First-principles data

| Crystal | Space group | Case | Theory | Remark | Result |
|---|---|---|---|---|---|
| Zn2TaN3 | Cmc21 | Zn_Ta | r2SCAN with HSE06 band edges | - | number of unpaired electrons in the +3 charge state 0.00; number of unpaired electrons in the +2 charge state 1; number of unpaired electrons in the +1 charge state 0.00; number of unpaired electrons in the -1 charge state 0.00; number of unpaired electrons in the -2 charge state 1; number of unpaired electrons in the -3 charge state 0.00 |
| Sr3Al3Ge2SbO14 | P321 | La on Sr's site | r2SCAN with HSE06 band edges | - | number of unpaired electrons in the +1 charge state 0.00; number of unpaired electrons in the 0 charge state 1; number of unpaired electrons in the -1 charge state 0.00 |
| Sr4RhTaO8 | Cmmm | Ta_Rh | r2SCAN with HSE06 band edges | further charges may be stable | number of unpaired electrons in the +2 charge state 0.00; number of unpaired electrons in the +1 charge state 1 |
| NaPO3NH3 | P63 | C_O | r2SCAN with HSE06 band edges | - | number of unpaired electrons in the +4 charge state 0.00; number of unpaired electrons in the +2 charge state 0.00; number of unpaired electrons in the +1 charge state 1; number of unpaired electrons in the 0 charge state 0.00; number of unpaired electrons in the -1 charge state 1; number of unpaired electrons in the -2 charge state 0.00 |